DFT results

- HfTe2 (space group R-3m): r2SCAN+D3(BJ) (remark: without LO-TO splitting) highest Γ-point phonon frequency 189 cm-1
- CsNaAsH (space group P3m1): GGA-PBEsol cell volume per atom 27.8 Å³ per atom